DFT results

[r2SCAN+rVV10] clean Ir(111), band of the C-H stretch of CH bonded to two C and Ir (2 modes per cell) at the reacting site after the step Pt(MeCp)Me3 → Pt(MeCp)Me2* + Me*, supercell cross-section 1.0 nm² (remark: such values missed their lab check in r2SCAN+rVV10; other bonds also changed, which the equation doesn't show; the product may have lower forms): lower end of the band's harmonic frequency range = 3025 1/cm, harmonic vibrational frequency of the band's highest mode = 3036 1/cm
[LDA on rescaled PBEsol geometries] Co (No. 194), (30-32) surface, non-reconstructed, misoriented from (10-11), terraces capped by a narrowly spaced plane pair, energetically preferred edge termination at the PBEsol level, its lowest-coordination site being Co with 8 nearest neighbors (remark: not checked against measurements): work function φ = 5.20 eV; vs observed: Co (hcp, P63/mmc): work function 5 eV